Simulation summary

With HSE06, we obtain for ordered Sn0.5Ge0.5Te [Pm] (remark: doubtful: it includes the strain energy of another functional's geometry) a ΔE_mix vs. P3m1 GeTe and P3m1 SnTe of 7.413 meV per atom. Calculations on ordered Sn0.25Ge0.75Te [P3m1] with LDA (remark: doubtful: it includes the strain energy of another functional's geometry) yield a ΔE_mix vs. P3m1 GeTe and P3m1 SnTe of 5.962 meV per atom.